Calculated properties

## Pb4SnTe5 (space group R-3m)
r2SCAN results
volume: 34.4 Å³ per atom

## Pb<sub>8</sub>Se<sub>5</sub>S<sub>3</sub>, two-dimensional structure
PBE results
energy of formation: -0.33 eV per atom

## InAl3C3 (space group P-6m2)
MACE-MPA-0 (machine-learned potential) results
shear modulus (Hill average): 44.23 GPa
Young's modulus (Hill average): 119.9 GPa
elastic constant C11: 248.7 GPa
elastic constant C12: 133.1 GPa
elastic constant C13: 60.76 GPa
elastic constant C33: 246.9 GPa

## Ca<sub>2</sub>Al<sub>7</sub>GaO<sub>14</sub> (space group P1)
PBE results
mean distance from Al to its 4 nearest neighbours: 1.782 Å

## Al2SbAs (space group P-4m2), Ge substituting for Al, 1 in 16
PET-MAD-S 1.6 (machine-learned potential) results
substitution energy: 1.04 eV

## 4H-SiC (space group P63mc)
GLLB-SC results
calculated band gap: 3.64 eV
measured: band gap = 3.23 eV (4H, approximate)

## WGeSi (space group C2/m), (100) surface, 4.0 Å film
PBEsol results
surface energy: 2.06 J/m²

## In3P2As (space group I-4m2)
PBE results
energy of formation: -0.23 eV per atom

## Ti<sub>2</sub>C (space group R-3m), (11-20) face, 4.6 Å film
LDA results
remark: doubtful: it includes the strain energy of another functional's geometry
surface energy: 3.27 J/m²

## Pd, substitutional Fe atom, 1 in 27
optB88-vdW results
remark: doubtful
density of states within about 0.4 eV of the Fermi level: 1.669 states/eV per atom

## TaNb<sub>2</sub>P<sub>3</sub> (space group P-6m2), (11-20) face, 8.3 Å film
PBE results
density of states within about 0.2 eV of the Fermi level: 0.516 states/eV per atom

## β-InSe (space group P6<sub>3</sub>/mmc), two-dimensional structure, 2 layers
PBEsol+D3 results
cleavage energy: 0.40 J/m²

## TiN, (11-20) surface slab, about 7 Å thick, with Cr for the outermost Ti
PBEsol results
mean distance to the nearest neighbour: 1.983 Å
height between the outermost atoms: 5.329 Å
distance from a replaced site to the nearest atom of the rest of the film: 1.853 Å

## Pt<sub>3</sub>SSe<sub>5</sub> (space group P3m1)
PBE+D3(BJ) results
lattice constant a: 3.741 Å
lattice constant c: 14.31 Å

## KNa<sub>3</sub>Se<sub>2</sub> (space group C2/m)
PBE+D3 results
remark: doubtful: it includes the strain energy of another functional's geometry
energy of formation: -1.04 eV per atom

## t-ZrO<sub>2</sub>
LAK results
remark: doubtful: it includes the strain energy of another functional's geometry
energy of formation: -3.78 eV per atom
measured: ZrO2 (phase not stated): formation enthalpy = -1098 kJ/mol (298.15 K)